DFT results

HSE06 with spin-orbit coupling predicts that rhombohedral SrSn2 [R-3m, #166] has a HSE06 separation of the Weyl nodes closest to the Fermi level of 0.00 Å⁻¹ and a base-10 logarithm of the electron carrier concentration per cubic centimeter at 300 K, calculated with the HSE06 hybrid functional of 20.0.

HSE06 with spin-orbit coupling predicts that orthorhombic WSi2 [Pnma, #62] has a HSE06 separation of the Weyl nodes closest to the Fermi level of 0.00 Å⁻¹ and a base-10 logarithm of the electron carrier concentration per cubic centimeter at 300 K, calculated with the HSE06 hybrid functional of 20.5.